Computed values

Task: estimate the DFT (LDA) result for ScInS2 in R-3m.
Answer: lowest zone-center optical phonon frequency (negative if imaginary) 60.35 cm-1

Task: estimate the hybrid DFT (HSE06) result for La2AuGe in Amm2.
Answer: computed Eg 0.00 eV

Task: estimate the DFT-PBEsol result for Li2Be2PSb in P4mm (remark: doubtful).
Answer: ε∞ (isotropic average) 10.13 and isotropically averaged refractive index n(λ → ∞) 3.183

Q: What does r2SCAN+SOC give for Nb7Au in P4/mmm (at 8 GPa)?
A: The near-Fermi-level density of states (DOS, window half-width ≈ 0.2 eV) is 0.822 states/eV per atom.